First-principles data

Q: What does r2SCAN give for the (310) surface of Li7BiS2 (C2/m)?
A: The surface energy σ is 0.32 J/m^2.

Q: What does r2SCAN give for trigonal Y<sub>2</sub>CsSi<sub>2</sub>Te<sub>2</sub> (P-3m1, trigonal)?
A: The D<sub>calc</sub> is 4.99 g/cm^3, the cohesive energy (E<sub>coh</sub>) is 4.37 eV per atom and the total density of states (TDOS) at E<sub>F</sub> is 0.23 per eV per atom.

Task: estimate the r2SCAN result for the monoclinic CsRb<sub>11</sub>O<sub>12</sub>C<sub>12</sub>N<sub>12</sub>(010) surface (C2, monoclinic).
Answer: surface energy σ 0.27 J/m^2

Q: What does r2SCANh give for Ti15Sn4OsO40 (P-1)?
A: The volume is 10.7 Å^3/atom.

Q: What does r2SCAN give for TiB (Cmcm) (no spin)?
A: The enthalpy of formation is -0.89 eV per atom.
When TiB (Pnma) is measured, the formation enthalpy is -160.25 kJ/mol (298 K).

Q: What does r2SCAN give for trigonal Zr<sub>2</sub>GdN<sub>3</sub> (P-3m1, trigonal)?
A: The shear modulus G is 153 GPa and the Young's modulus E is 375 GPa.

Task: estimate the r2SCAN result for t-HfO<sub>2</sub>.
Answer: D<sub>calc</sub> 10.50 g/cm^3, ΔE vs. competing phases 48 meV/atom and cohesive energy (E<sub>coh</sub>) 7.77 eV per atom
Experiment gives HfO2 (phase not stated) a density of 10.108 g/cm³ (X-ray diffraction) and a cohesive energy of 7.98 eV per atom (atomization enthalpy at 298 K, from measured heats, thermochemical cycle).

Task: estimate the r2SCAN+rVV10 result for eulytine (Bi<sub>4</sub>Si<sub>3</sub>O<sub>12</sub>).
Answer: incompressibility 73 GPa